Calculated properties

- MgCdSi2P4 (I-4), temperature: 300, grain: 50, mass of: Cd, mass: 24.3: Boltzmann equation in r2SCAN+rVV10, with Cd's mass set to 24.3 mean phonon thermal conductivity κph for 50 nm grains at 300 K from the Boltzmann transport equation with r2SCAN force constants and an altered mass for one atomic species 8.02 W m-1 K-1
- sinoite (Si₂ON₂): r²SCAN high-frequency dielectric constant 3.20
- half-Heusler ScNiBi: r2SCAN+rVV10 formation energy -0.71 eV per atom
- monoclinic LaHgAl (C2/m): r²SCAN formation energy -0.56 eV per atom
- hexagonal SrGa₂O₄ (P6₃), (11-20) facet: r²SCAN surface formation energy 1.27 J m-2
- triclinic CaZrGeO₅ (P-1): r²SCAN formation energy -2.98 eV per atom
- ZnGa2GeN4 (Pmn21): HSE06 volume per atom 11.4 Å³/atom
- Li2Ba6Zn (Fmmm), (010) surface: LDA vacuum work function 2.62 eV